{"compound": "Ti-doped GaN (P63mc, 6.25% of Ga sites substituted, 2.7×10²¹ cm⁻³)", "system": "periodic array of neutral dopants, at the undoped r2SCAN lattice, site symmetry m, no spin-orbit coupling", "method": "HSE06 on r2SCAN geometries", "remark": "not checked against measurements; another form is close in energy, and other methods may prefer it", "mean energy of the majority-spin Ti d level in the conduction band relative to the VBM [eV]": 5.50, "bottom of the majority-spin titanium d band within the conduction band above the valence-band edge [eV]": 4.90, "upper band edge of the majority-channel Ti d states in the conduction band relative to the VBM [eV]": 6.21, "occupation of the majority-spin Ti d level in the conduction band [%]": 0.0, "localization on Ti of the majority-spin Ti d level in the CB [%]": 58}